Within PET-OMat-S (machine-learned potential), Ni<sub>2</sub>Ru<sub>2</sub>GeSi (space group P4mm) is found to have a C11 of 193.8 GPa, a C12 of 228.2 GPa, a C13 of 171.1 GPa, a C33 of 318.8 GPa and a C44 of 54.00 GPa.
Within EAM (force field), AuCuMg2 (space group Fm-3m, #225) is found to have a C11 of 81.63 GPa, a C12 of 87.25 GPa and a C44 of 51.42 GPa.